[MACE-MPA-0 (machine-learned potential)] Pb2Fe (P4_2/mnm) (remark: not the ground state): G_H = 28.14 GPa, Hill-averaged Young's modulus = 72.22 GPa, Poisson's ratio ν_H in the Hill approximation = 0.283, polycrystalline P-wave velocity = 3.014 km/s, transverse acoustic velocity v_T in polycrystalline form = 1.658 km/s, θ_D^el = 187.1 K
[MACE-MPA-0 (machine-learned potential)] Ni4Pt3MnFe (Imm2): G_H = 86.42 GPa, Hill-averaged Young's modulus = 226.3 GPa, largest normal-mode wavenumber at the simulation cell's Brillouin-zone center = 241.8 cm⁻¹, FePt4Ni4–FeMn4Ni4 mixing energy (I4/mmm endmembers as reference) = -45.81 meV atom⁻¹, Poisson's ratio ν_H in the Hill approximation = 0.309, polycrystalline P-wave velocity = 4.878 km/s
[PET-MAD-S 1.6 (machine-learned potential)] LaPt2Zn3 (P6/mmm): G_H = 49.61 GPa, Hill-averaged Young's modulus = 130.5 GPa, elastic stiffness coefficient c11 = 167.7 GPa, elastic stiffness coefficient c12 = 81.52 GPa, elastic stiffness coefficient c13 = 89.52 GPa, elastic stiffness coefficient c33 = 209.3 GPa
[SevenNet-0 (machine-learned potential)] TaZrC (P2_1/m) (remark: doubtful: the cell is unstable against strain in DFT): G_H = 60.07 GPa, Hill-averaged Young's modulus = 164.3 GPa, Poisson's ratio ν_H in the Hill approximation = 0.367, polycrystalline P-wave velocity = 5.285 km/s, transverse acoustic velocity v_T in polycrystalline form = 2.419 km/s, θ_D^el = 326.8 K
[PBEsol] K3NaSe2 (P-4m2): G_H = 7.55 GPa, Hill-averaged Young's modulus = 19.96 GPa, elastic stiffness coefficient c11 = 29.26 GPa, elastic stiffness coefficient c12 = 15.56 GPa, elastic stiffness coefficient c13 = 11.42 GPa
[PBEsol] In3GaAs2PSb (Cm): G_H = 27.80 GPa, Hill-averaged Young's modulus = 71.65 GPa, Poisson's ratio ν_H in the Hill approximation = 0.289, estimated Vickers hardness (empirical correlation) = 4.198 GPa, polycrystalline P-wave velocity = 4.160 km/s, transverse acoustic velocity v_T in polycrystalline form = 2.268 km/s
[PET-OMat-S (machine-learned potential)] TaNb2N5 (Cmc21): G_H = 87.74 GPa, Hill-averaged Young's modulus = 231.6 GPa, largest normal-mode wavenumber at the simulation cell's Brillouin-zone center = 836.3 cm⁻¹, Ta3N5–Nb3N5 mixing energy (Cmcm endmembers as reference) = 2.775 meV atom⁻¹, Poisson's ratio ν_H in the Hill approximation = 0.320, polycrystalline P-wave velocity = 6.939 km/s
[SevenNet-0 (machine-learned potential)] NbTaSb2O10 (Amm2): G_H = 27.93 GPa, Hill-averaged Young's modulus = 73.68 GPa, Poisson's ratio ν_H in the Hill approximation = 0.319, polycrystalline P-wave velocity = 4.793 km/s, transverse acoustic velocity v_T in polycrystalline form = 2.470 km/s, θ_D^el = 316.8 K
[MACE-MPA-0 (machine-learned potential)] Cu2Pt3Ba (P6/mmm): G_H = 50.24 GPa, Hill-averaged Young's modulus = 131.6 GPa, elastic stiffness coefficient c11 = 179.5 GPa, elastic stiffness coefficient c12 = 80.00 GPa, elastic stiffness coefficient c13 = 80.45 GPa, elastic stiffness coefficient c33 = 199.7 GPa
[PBEsol] BiAgBaSe3 (P2_1/m): G_H = 21.29 GPa, Hill-averaged Young's modulus = 54.33 GPa, Poisson's ratio ν_H in the Hill approximation = 0.276, polycrystalline P-wave velocity = 3.175 km/s, transverse acoustic velocity v_T in polycrystalline form = 1.767 km/s
[PET-MAD-S 1.6+D3(BJ) (machine-learned potential)] Be4HgS5 (I-4m2): G_H = 42.22 GPa, Hill-averaged Young's modulus = 109.5 GPa, elastic stiffness coefficient c11 = 165.3 GPa, elastic stiffness coefficient c12 = 30.51 GPa, elastic stiffness coefficient c13 = 66.92 GPa, elastic stiffness coefficient c33 = 147.8 GPa
[PET-MAD-S 1.6 (machine-learned potential)] MgPbSnSe3 (P3m1): G_H = 26.89 GPa, Hill-averaged Young's modulus = 69.08 GPa, elastic stiffness coefficient c11 = 82.44 GPa, elastic stiffness coefficient c12 = 34.26 GPa, elastic stiffness coefficient c13 = 40.42 GPa, elastic stiffness coefficient c33 = 86.29 GPa
[PET-MAD-S 1.6 (machine-learned potential)] PtSrBaI (P2_1/m): G_H = 15.40 GPa, Hill-averaged Young's modulus = 39.61 GPa, largest normal-mode wavenumber at the simulation cell's Brillouin-zone center = 139.3 cm⁻¹, Sr2PtI–Ba2PtI mixing energy (P21/m endmembers as reference) = -18.52 meV atom⁻¹, Poisson's ratio ν_H in the Hill approximation = 0.286, polycrystalline P-wave velocity = 2.805 km/s
[PET-OMat-S (machine-learned potential)] NbTaCd4N6 (C2): G_H = 33.24 GPa, Hill-averaged Young's modulus = 91.11 GPa, Poisson's ratio ν_H in the Hill approximation = 0.371, polycrystalline P-wave velocity = 4.714 km/s, transverse acoustic velocity v_T in polycrystalline form = 2.137 km/s, θ_D^el = 288.6 K
[PBEsol] In2CuSbSe2 (I-4m2): G_H = 19.69 GPa, Hill-averaged Young's modulus = 52.64 GPa, elastic stiffness coefficient c11 = 89.15 GPa, elastic stiffness coefficient c12 = 30.63 GPa, elastic stiffness coefficient c13 = 45.34 GPa, elastic stiffness coefficient c33 = 64.74 GPa
[MACE-MPA-0 (machine-learned potential)] Nb3TaTi2 (P3m1): G_H = 27.06 GPa, Hill-averaged Young's modulus = 76.37 GPa, elastic stiffness coefficient c11 = 181.4 GPa, elastic stiffness coefficient c12 = 134.0 GPa, elastic stiffness coefficient c13 = 121.3 GPa, elastic stiffness coefficient c33 = 175.8 GPa